We ran r2SCAN+rVV10 with HSE06 band edges on H(i) in hexagonal tungsten disulfide (space group P-6m2) and found that its unpaired-electron count n_unp at a net charge of +1 is 0.00, its unpaired-electron count n_unp at a net charge of 0 is 1 and its unpaired-electron count n_unp at a net charge of -1 is 0.00.
We ran r2SCAN meta-GGA on V(Sr)^0 in orthorhombic strontium ruthenium oxide (Sr4Ru3O10) (space group Cmce) (Wyckoff 8d, x = 0.3, y = 0, z = 0, strontium-rich growth) and found that its unrelaxed defect formation energy is 6.55 eV and its total magnetic moment change ΔM is 2 Bohr magnetons.
We ran r2SCAN+U on the (101) facet of tetragonal calcium iron oxide (CaFeO2) (space group P-42_1m) (outermost layer O, subsurface Fe) and found that its E_surf is 1.0 J/m^2.
We ran PBE0 on the Ge(Zr)–F(i) center in baddeleyite (zirconia) (remark: Ge_Zr–F_i(+2) can rearrange into a lower defect; Ge_Zr–F_i can rearrange into a lower defect; the host may rearrange around Ge_Zr–F_i(+2)) and found that its (2+/0) charge transition level above the VBM is 0.71 eV.